Calculations on the (11-1) surface of CuZn2GaS4 (Cm) with r²SCAN yield a surface energy σ of 0.48 J/m².
Calculations on the (10-1) surface plane of Nb8 O48 Sb7 Sc1 Ti8 (P1, triclinic) with r²SCAN yield a surface energy σ of 0.91 J/m².
With r²SCAN, we obtain for the (100) surface plane of Cu4 Sc1 Sn1 (F-43m, cubic) a surface energy σ of 1.27 J/m².
With r²SCAN, we obtain for the (25-70) surface plane of thallium(I) arsenate (P63, hexagonal) a surface energy σ of 0.17 J/m².
Calculations on the (20-1) surface plane of Ni15 O32 Pd1 Si8 (C2/m, monoclinic) with r2SCAN+U yield a surface energy σ of 1.91 J/m².
With r²SCAN, we obtain for the (31-1) surface plane of Nb2 Ti1 (C2/m, monoclinic) a surface energy σ of 2.14 J/m².
With r²SCAN, we obtain for the (201) surface plane of Er1 Pr2 Si2 (P4/mbm, tetragonal) a surface energy σ of 1.18 J/m².
With r2SCAN+U, we obtain for the (21-34) surface plane of Cr1 O6 Sc3 (R-3, rhombohedral) a surface energy σ of 1.52 J/m².
Calculations on the (102) surface plane of Ag1 Al1 Cd2 Te4 (I-42m, tetragonal) with r²SCAN yield a surface energy σ of 0.31 J/m².
With r²SCAN, we obtain for the (112) surface plane of Ge2 Pt5 (P4/mmm, tetragonal) (remark: perhaps lowered by a distortion) a surface energy σ of 1.36 J/m².
With r2SCAN+rVV10, we obtain for the (112) surface plane of tetragonal Nb5Ge3 a surface energy σ of 2.30 J/m².
With r²SCAN, we obtain for the (110) surface plane of C15 Laves phase CeIr2 a surface energy σ of 1.84 J/m².
Calculations on the (011) surface of MnP-type PdGe (Pnma) with GGA-PBEsol yield a surface energy σ of 1.12 J/m².
With r²SCAN, we obtain for the (10-13) surface plane of B4 Cr1 V1 (P6/mmm, hexagonal) a surface energy σ of 2.50 J/m².
With r²SCAN, we obtain for the (11-22) surface plane of B1 Si3 Zr5 (P63/mcm, hexagonal) a surface energy σ of 1.97 J/m².
Calculations on the (110) surface of Ca2TaMoO6 (P21/c) with r2SCAN+U yield a surface energy σ of 1.48 J/m².
With r²SCAN, we obtain for the (130) surface of YPdCd2 (Cmcm) a surface energy σ of 1.07 J/m².
Calculations on the (010) surface plane of Ba4 Nb14 O23 (Cmmm, orthorhombic) with r²SCAN yield a surface energy σ of 1.18 J/m².
With r²SCAN, we obtain for the (110) surface plane of As1 Nb7 O48 Pb16 Ti4 Zn4 (Cm, monoclinic) (remark: may be polar) a surface energy σ of 1.03 J/m².
With r2SCAN+rVV10, we obtain for the (001) surface plane of Ge2 O7 Sr3 (P-1, triclinic) a surface energy σ of 0.67 J/m².
With r²SCAN, we obtain for the (110) surface of Cs12CrIr3F28 (Immm) a surface energy σ of 0.16 J/m².
With r²SCAN, we obtain for the (101) surface of Nb3Si (I-4) a surface energy σ of 2.47 J/m².
With r²SCAN, we obtain for the (201) surface plane of Mg4 S1 Se2 Te1 (P-4m2, tetragonal) a surface energy σ of 0.60 J/m².
Calculations on the (10-1) surface plane of Ba2 Pd9 Sb3 (C2/c, monoclinic) with r²SCAN yield a surface energy σ of 0.76 J/m².
Calculations on the (100) surface of KCu2S3 (P21/c) with r²SCAN yield a surface energy σ of 0.21 J/m².
With r²SCAN, we obtain for the (40-41) surface plane of Au4 La3 (R-3, rhombohedral) (remark: perhaps lowered by a distortion) a surface energy σ of 0.98 J/m².
Calculations on the (001) surface plane of Al1 Hf1 Mo1 (Imma, orthorhombic) with r²SCAN yield a surface energy σ of 2.45 J/m².
With r²SCAN, we obtain for the (210) surface of TbIrGa3 (Pm-3m) a surface energy σ of 1.40 J/m².
With r²SCAN, we obtain for the (01-15) surface plane of Ag1 Hf4 N3 (R-3m, rhombohedral) a surface energy σ of 1.84 J/m².
Calculations on the (101) surface plane of chalcopyrite silver gallium selenide with r²SCAN yield a surface energy σ of 0.36 J/m².
With r²SCAN, we obtain for the (001) surface plane of As12 Be8 P4 Si1 Sn7 (P1, triclinic) (remark: may be polar) a surface energy σ of 0.94 J/m².
Calculations on the (31-42) surface plane of huntite-type neodymium gallium borate with r²SCAN yield a surface energy σ of 1.24 J/m².